Simulation summary

Formula & Symmetry & System & Functional & Result \\
\hline
SnSi$_{2}$O$_{6}$ & C2 & point defect Bi$_{Sn}$, 1 out of 4 & GGA-PBEsol & lattice parameter a 9.291 Å; unit cell dimension b 4.863 Å; c lattice constant 5.714 Å; mean dopant–neighbour distance over the 4 closest atoms 2.108 Å; per-atom volume change ΔV/V$_{0}$ 1.305 % \\
ZnTa$_{2}$S$_{4}$ & P$\bar{3}$m1 & two-dimensional crystal, 2-layer & PBE+D3(BJ) & mean distance to the closest neighbouring atom 2.474 Å; vertical distance between the top and bottom atoms 21.35 Å; average layer spacing d$_{avg}$ 12.05 Å \\
rhombohedral Bi & R$\bar{3}$m & (0001) facet, t$_{film}$ = 3.9 Å & GGA-PBE & E$_{vac}$ − E$_{CBM}$ 4.14 eV \\
Au2Bi & Fd-3m & neutral Au vacancy, 24-atom cell, Bi-rich & PET-MAD-S 1.6 (machine-learned potential) & formation energy 0.51 eV \\